Task: estimate the DFT-HSE06 result for H4NF (space group P63mc) (at 9 GPa).
Answer: calculated band gap 8.25 eV

Task: estimate the r2SCANh result for ordered Sn0.75Ge0.25S0.5Se1.5 (space group P3m1) (+0.8% biaxial strain in the (0001) plane).
Answer: calculated band gap 0.82 eV